Simulation summary

1. Na2TeBr6 in Fm-3m: r2SCAN hole mass (harmonic mean over directions) 1.409 m_e
2. CaBiS2Cl in C2/m: HSE06 bulk modulus 27 GPa